Calculated properties

1. La2CuAu3Sn4 [P-4m2]: PET-MAD-S 1.6 (machine-learned potential) formation energy from the elements -0.59 eV atom⁻¹
2. C3 Ti2 W2 [R3m, No. 160]: MACE-MPA-0 (machine-learned potential) formation energy from the elements -0.46 eV atom⁻¹
3. As1 Mn1 Ni2 [P4/mmm, No. 123]: DFT (PBEsol) formation energy from the elements -0.21 eV atom⁻¹
4. Li2MgCl4 [Cmmm]: DFT (r2SCAN) formation energy from the elements -2.11 eV atom⁻¹
5. Br5 Cl1 Cs2 Sn1 [I4mm, No. 107]: LAK (remark: doubtful: it includes the strain energy of another functional's geometry) formation energy from the elements -1.65 eV atom⁻¹
6. F6 K1 Re1 [R-3m, No. 166]: DFT (r2SCAN) formation energy from the elements -2.56 eV atom⁻¹
7. Al1 Mg1 Zr6 [Amm2, No. 38]: PET-OMAD-S (machine-learned potential) formation energy from the elements -0.15 eV atom⁻¹
8. BaAgTeF [P4/nmm]: DFT (r2SCAN) formation energy from the elements -2.21 eV atom⁻¹